DFT results

tetragonal La$_{3}$Ag$_{4}$SbO$_{4}$S$_{4}$ (No. 107) was studied in hybrid DFT (HSE06) (remark: doubtful: it includes the strain energy of another functional's geometry), where its E$_{form}$ equals -1.78 eV atom⁻¹.
Within DFT (LDA), Cu2CdSnSe4 (Pmm2) (+4.5% shear strain between [001] and [010]) is found to have a calculated energy band gap of 0.00 eV. In the lab, unstrained Cu2CdSnSe4 (tetragonal, I-42m) shows a band gap of 0.96 eV.
cubic spinel Ge$_{3}$N$_{4}$ (-0.8% biaxial strain in the (110) plane) was studied in hybrid DFT (HSE06), where its cell volume per atom equals 9.7 Å^3/atom.
monoclinic Bi$_{4}$SnS$_{7}$ (No. 8) (-1.5% uniaxial strain along [100]) was studied in DFT (r2SCAN), where its effective mass of electrons equals 0.26 m0.
triclinic C$_{16}$H$_{11}$ClO (No. 1) (+1% biaxial strain in the (001) plane, other dimensions held) was studied in CAM-B3LYP, where its calculated minimum direct band gap equals 5.817 eV.
Within optB88-vdW, orthorhombic PtMo$_{3}$B$_{4}$ (No. 47) (+1.5% uniaxial strain along [100]) is found to have a calculated energy band gap of 0.00 eV.
cubic In$_{3}$Pu (No. 221) was studied in DFT (r2SCAN), where its cell volume per atom equals 24.8 Å^3/atom.
Within r2SCAN+D3(BJ), triclinic C$_{26}$H$_{18}$Se$_{2}$ (No. 2) (at 0.5 GPa) is found to have a longest Se–X distance (X = first-shell neighbor) of 1.935 Å and a volume strain ε$_{V}$ of -3.912 %.
Within DFT-PBEsol, Fe5Si (P-3m1) is found to have a cell volume per atom of 10.7 Å^3/atom.
orthorhombic Al$_{2}$YLaO$_{6}$ (No. 44) (-0.8% uniaxial strain along [100]) was studied in DFT (r2SCAN), where its longest Al–X distance (X = first-shell neighbor) equals 1.928 Å and its mean ε$_{trans}$ equals 0.173 %.
monoclinic C$_{8}$H$_{10}$N$_{2}$ (No. 14) was studied in HSE06+D3(BJ), where its effective mass of electrons equals 1.47 m0.
Within hybrid DFT (HSE06), rhombohedral Ag$_{3}$NO$_{3}$Se (No. 161) is found to have a calculated minimum direct band gap of 1.946 eV.